Simulation summary

With r2SCAN+rVV10, we obtain for α-In2Se3-type In2SeTe2 QL, atomic order Te-In-Se-In-Te (bottom first) (coherent polarization switching at fixed lattice, from fourfold-coordinated metal at the bottom and sixfold at the top, s = path length over all atoms) (remark: not checked against measurements) a change in electrostatic potential from the vacuum below to the vacuum above at s = 2.03 Å along the path of -0.29 V and a change in electrostatic potential from the vacuum below to the vacuum above at s = 2.34 Å along the path of 0.00 V.